Calculated properties

With HSE06, we obtain for a neutral chlorine self-interstitial in Cl6IrNaRb2 (I4/m, No. 87) (30-atom simulation cell) a calculated largest gap near EF of 2.291 eV, a calculated highest occupied to lowest unoccupied eigenvalue gap of 0.252 eV, a total magnetic moment per cell of 1 μ_B and a maximum atom-resolved spin moment of 0.268 μ_B.

With PBEsol, we obtain for the (001) surface of Ag4ZnIn2 (C2/m) (14.6 Å film) (remark: doubtful) a N(E) within ~0.2 eV of EF of 0.319 states/eV per atom.

With r2SCAN, we obtain for Pd7Cu2 (C2/m) an a-axis lattice constant of 11.57 Å, a unit-cell parameter b of 3.843 Å, a unit-cell edge length c of 6.065 Å, a ρ_calc of 11.31 g/cm³, an average nearest-neighbor distance of 2.658 Å and a conventional unit cell angle β of 108.4 deg.

With MACE-MPA-0 (machine-learned potential), we obtain for Y3GaO (Cmcm) a bulk modulus B of 72 GPa.

With HSE06, we obtain for the (010) surface of Cu5Sc6Zn (Cmmm, No. 65) (6.8 Å thin film) a calculated band gap of 0.00 eV.

Calculations on a lithium-for-aluminum substitution in A15 triniobium aluminide (Li doping level: 25%) with LDA yield a N(E) within ~0.4 eV of EF of 1.242 states/eV per atom.

With r2SCAN+D3(BJ), we obtain for GaInSTe (P-6m2, No. 187) an a-axis lattice constant of 3.948 Å and a unit-cell edge length c of 16.77 Å.

Calculations on a gallium-for-copper substitution in rhombohedral perovskite CuLaO3 (1 in every 8 substituted) with PBEsol yield a N(E) within ~0.4 eV of EF of 0.275 states/eV per atom.

With PET-OMat-S (machine-learned potential), we obtain for Ag2Cu3IrNi6 (Immm, No. 71) a Voigt–Reuss–Hill shear modulus of 56.56 GPa, an isotropic Young's modulus in the Voigt–Reuss–Hill (VRH) scheme of 152.3 GPa, a frequency of the highest optical mode at Γ in the computed cell of 257.3 cm-1, an alloy formation enthalpy from the Immm parent compounds IrNi6Cu5 and IrNi6Ag5 of 49.34 meV per atom, a Voigt-Reuss-Hill Poisson ratio ν_VRH of 0.347 and an isotropic aggregate VP of 4.786 km s⁻¹.

With r2SCAN+D3(BJ), we obtain for a zinc-for-gallium substitution in Ga4Pd3Y (P4/mmm, No. 123) (1 in every 16 substituted) a N(E) within ~0.4 eV of EF of 0.447 states/eV per atom.

Calculations on the (001) surface of Cu2NiSn4 (C2/m, No. 12) (10.3 Å thin film) with HSE12 yield a N(E) within ~0.2 eV of EF of 0.275 states/eV per atom.

With MACE-MPA-0 (machine-learned potential), we obtain for BaCa3OSb2 (I4mm, No. 107) a Voigt–Reuss–Hill shear modulus of 24.62 GPa, an isotropic Young's modulus in the Voigt–Reuss–Hill (VRH) scheme of 61.29 GPa, a C11 of 78.61 GPa, a C12 of 30.91 GPa, a C13 of 20.89 GPa and a C33 of 61.91 GPa.

Calculations on Cd2Hg2S5Zn (Cm, No. 8) with MACE-MPA-0 (machine-learned potential) yield a V/N of 25.2 Å³/atom.

Calculations on a (101) film of Mg3RhAg2 (about 9 Å thick (on the ordered crystal's own axes), with Cd for the outermost Ag) with HSE06 (remark: doubtful) yield an E_vac − EF of 3.55 eV.

Calculations on neutral selenium on the sulfur site in a sheet of GaIn3SSe3 (32-atom supercell, referenced to the pure elements) with HSE06 yield an E_form of 0.01 eV.

Calculations on Ti2Sn2SSe7 (Cm) with HSE06+D3(BJ) (remark: doubtful: it includes the strain energy of another functional's geometry) yield an E_f of -0.81 eV/atom.

With rVV10, we obtain for Br substituting for Se in 1T-VSe2 (P-3m1) (1 in 18) a N(E) within ~0.4 eV of EF of 0.691 states/eV per atom, a spin polarisation near the Fermi level of 13.09 %, a total magnetic moment per cell of 3.246 μ_B and a maximum atom-resolved spin moment of 0.745 μ_B.

With HSE12, we obtain for the (11-20) surface of AuCuSi2Y2 (P-6m2, No. 187) (6.3 Å thin film) (remark: doubtful: this k-mesh is coarse for a metal) an E_vac − EF of 4.33 eV.

Calculations on the neutral arsenic vacancy (site 1 of 5) in Al2As5Ga6P3 (Pm, No. 6) (32-atom supercell, referenced to the pure elements) with vdW-DF-cx (remark: doubtful: it includes the strain energy of another functional's geometry) yield an E_form of 2.74 eV.

With rev-vdW-DF2, we obtain for the neutral gold vacancy (14-fold site) in Au3Ca4Sb (I4/mmm, No. 139) (32-atom simulation cell) (remark: doubtful) a N(E) within ~0.4 eV of EF of 0.478 states/eV per atom.

Calculations on neutral nickel on the zinc site (14-fold site) in NiPdZn5 (P4/mmm, No. 123) (28-atom supercell, referenced to the pure elements) with r2SCAN yield an E_form of -0.28 eV.

With HSE06, we obtain for NaAgBi2W4O16 (Cm) an E_f of -1.86 eV/atom.

With PBEsol, we obtain for the neutral gallium vacancy in F6GaY (Fm-3m, No. 225) (32-atom simulation cell) a calculated largest gap near EF of 6.173 eV and a calculated highest occupied to lowest unoccupied eigenvalue gap of 0.035 eV.

With PET-OMat-S (machine-learned potential), we obtain for Mo2ReSe8W (Pm, No. 6) (remark: doubtful: it includes the strain energy of another functional's geometry) an E_f of -0.51 eV/atom.

Calculations on the (100) surface of indium monobismuthide (P4/nmm, No. 129) (7.3 Å thin film) with LDA (remark: doubtful) yield an E_vac − EF of 4.28 eV.

With LDA, we obtain for a neutral Ni vacancy (12-fold site) in YNi3Zn2 (Cmmm) (36-atom cell, from the pure elements) (remark: doubtful: it includes the strain energy of another functional's geometry) an E_form of 1.80 eV.

Calculations on PdPt6Sn (P4/mmm, No. 123) with SG4 yield a N(E) within ~0.4 eV of EF of 0.992 states/eV per atom.

Calculations on FeNb2NiSn2 (I-42d, No. 122) with MACE-MPA-0 (machine-learned potential) yield a Voigt–Reuss–Hill shear modulus of 77.20 GPa, an isotropic Young's modulus in the Voigt–Reuss–Hill (VRH) scheme of 202.3 GPa, a C11 of 287.4 GPa, a C12 of 120.3 GPa, a C13 of 121.6 GPa and a C33 of 298.9 GPa.

With HSE12s, we obtain for Gd substituting for La (13-fold site) in La3Zn2 (I4/mmm) (1 in 15) a N(E) within ~0.4 eV of EF of 0.772 states/eV per atom, a spin polarisation near the Fermi level of 2.99 %, a total magnetic moment per cell of 7.496 μ_B and a maximum atom-resolved spin moment of 7.467 μ_B.

With LDA, we obtain for the (10-10) surface of Ni2SbSc (P63/mmc, No. 194) (10.9 Å thin film) a N(E) within ~0.2 eV of EF of 0.692 states/eV per atom.

Calculations on a neutral Te vacancy in Hf3S4Te2 (P-3m1) (36-atom cell, from the pure elements) with PET-OMAD-S (machine-learned potential) (remark: doubtful: it includes the strain energy of another functional's geometry) yield an E_form of 2.70 eV.

With HSE06, we obtain for the (100) surface of Hg2SeTe (P-4m2) (6.7 Å film) a calculated band gap of 1.22 eV.